Simulation summary

According to r2SCAN meta-GGA, indium interstitial in hydrogenated SiCN glass, 21 at.% hydrogen (most stable site in each amorphous cell, cell-averaged) (remark: not checked against measurements; the glass is a bond-switching model; the guest binds to a flaw of the glass in some cells) has a (3+/1+) transition level above the valence band of 0.17 eV.
At the LAK on r2SCAN geometries level, an O atom (bonded to 3 Ga; 2.81 Å from the defect) at an O vacancy (charge +2; the missing O was bonded to 1 In and 2 Ga; nearest metals Ga at 2.1 Å, In at 2.1 Å, Ga at 2.6 Å, Ga at 3.0 Å and In at 3.5 Å) in amorphous In-Ga-Zn oxide (In:Ga:Zn = 1:4:1) (remark: such values missed their lab check; a learned potential made the glass) shows a ¹⁷O C_Q of 4.63 MHz.